Bi4CuPd3Sr2 in P-4m2, tetragonal (uniaxial strain ε = -1.6% along [100]) was studied in HSE06, where its density of states within about 0.2 eV of the Fermi level equals 0.393 states/eV per atom and its uniaxial stress, positive in tension equals -0.444 GPa.